DFT results

1. α-cristobalite SiO2(101) with 4.9 single silanols per nm², band of the symmetric C-H stretch of CH3 bonded to Si (3 modes per cell) at the reacting site before the step O-SiMe3* + SiCl4 → O-SiCl3* + SiMe3Cl (earlier: SiMe3(NMe2) binds at O-H and loses NMe2 as HNMe2), 1.6 nm² cell: DFT (PBEsol) (remark: not checked against measurements) infrared intensity per cell for polarization perpendicular to the surface 1.6 km/mol